DFT results

When Ag2SnTe2Se in Cmc21 is calculated with HSE06 with independent particles, the electronic dielectric constant ε_∞ (HSE06, IPA) is 9.31 and the HSE06 absorption coefficient at 248 nm is 73.98 per μm.